Computed values

compound & space group & method & ΔE_f [eV atom⁻¹] \\
\hline
Rb4H2S & I41/amd & r²SCAN+rVV10 & -0.65 \\